First-principles data

Formula & Theory & Remark & Unrelaxed work of separation [J/m²] & Spacing [Å] & Work function of the contact [eV] & Change of vacuum level on adding the sheet [eV] \\
\hline
ML α-In2Se3 (tetrahedral indium down) on a purple plague (111) electrode & r²SCAN+rVV10 & - & 0.464 & 2.65 & 4.43 & 1.06 \\
monolayer WSSe (Se side down) on ZrC(100) & r²SCAN+rVV10 & - & 0.513 & 3.20 & 4.03 & 0.636 \\
monolayer MoSe2 on Mo(110) & r²SCAN+rVV10 & - & 1.53 & 2.47 & 4.77 & -0.252 \\
monolayer ZrSe2 on Ir(111) & r²SCAN+rVV10 & the sheet didn't stay whole & 1.80 & 2.38 & 5.57 & -0.593 \\
ML WSi2N4 on a rhenium(0001) electrode & r²SCAN+rVV10 & - & 0.500 & 3.18 & 5.04 & -1.28 \\
ML gallium telluride on a Ti2CCl2 electrode & r²SCAN+rVV10 & - & 0.227 & 3.64 & 4.37 & 0.0481 \\
ML molybdenum ditelluride on a zirconium carbide (100) electrode & r²SCAN+rVV10 & - & 0.515 & 3.31 & 4.01 & 0.0412 \\
ML tin disulfide on a hafnium ditelluride electrode & r²SCAN+rVV10 & - & 0.220 & 3.54 & 4.89 & 0.315 \\